compound; space group; case; theory; result
AgHg2InSe3S; Cm; -; DFT (PBEsol); enthalpy of formation -0.3 eV/atom
CuBSSe; Cc; (010) surface, 7.2 Å film; HSE06 hybrid DFT; calculated E_gap 2.2 eV